When triclinic MgMoN6W2 (P1) is calculated with r²SCAN, the bulk modulus K is 197 GPa.

We ran r²SCAN+D4 on cubic Ge3Sb2Se3 (Pm-3m) and found that its bulk modulus K is 60 GPa.

We ran r²SCAN on hexagonal CuTi2Zn3 (P6_3/mmc) and found that its bulk modulus K is 126 GPa.

When rhombohedral AlFe2Ru7Ti4 (R-3m) is calculated with r²SCAN, the bulk modulus K is 228 GPa.